With DFT-PBEsol, we obtain for Cs3Pd2RbSeTe3 [P1, No. 1] (remark: doubtful) a mean electron effective mass of 0.61 electron masses.
With DFT (LDA), we obtain for PdIn2 [Fm-3m] an elastic constant C44 of 30.61 GPa, a Poisson's ratio (Hill average) of 0.370, a longitudinal speed of sound in a polycrystal of 3.946 km/s, a transverse speed of sound in a polycrystal of 1.791 km/s and an elastic Debye temperature of 219.0 K.
Calculations on AsBr3Cl3MgRb [P1, No. 1] with BEEF-vdW yield an energy of mixing from RbMgAsCl6 and RbMgAsBr6 in the P312 structure of -1.843 meV/atom.
Calculations on CaF6InV [P312, No. 149] (-1.5% [0001] uniaxial strain) with r2SCAN+rVV10 yield a largest spin moment on one atom of 1.646 μB.
With DFT (LDA), we obtain for Al2CuMn [P4/mmm, No. 123] a density of states within about 0.2 eV of the Fermi level of 0.448 states/eV per atom, a mean Fermi velocity of 4.825 10⁵ m/s, a spin polarisation near the Fermi level of -3.55 % and a largest spin moment on one atom of 2.371 μB.
Calculations on Al2GaInSb4 [Amm2, No. 38] with PET-OMAD-S (machine-learned potential) (remark: without LO-TO splitting) yield a highest zone-center phonon frequency of 314 cm⁻¹.
With hybrid DFT (HSE06), we obtain for Cd2MgTe6Zn3 [P3m1, No. 156] a lowest optical phonon at the zone centre (negative if imaginary) of 21.67 cm⁻¹.
Calculations on Al5As5GaSb [P3m1, No. 156] with DFT-PBEsol yield a shear modulus (Hill average) of 37.08 GPa, a Young's modulus (Hill average) of 93.93 GPa, an elastic constant C11 of 122.5 GPa, an elastic constant C12 of 42.80 GPa and an elastic constant C13 of 35.03 GPa.
With SevenNet-0 (machine-learned potential), we obtain for CuF6K2Na [Fm-3m, No. 225] a volume of 14.7 Å³ per atom.
With hybrid DFT (HSE06), we obtain for Al3Rh [Cmcm, No. 63] (remark: doubtful: it includes the strain energy of another functional's geometry) a formation energy of -0.79 eV per atom.
Calculations on S5TeTi2W [P3m1, No. 156] with TASK yield a net magnetic moment of 0.07 μB per atom.
Calculations on Cu3Ni4 [R3, No. 146] (same cell size and shape as Pt4Cu3) with DFT-PBEsol yield a net magnetic moment of 0.26 μB per atom.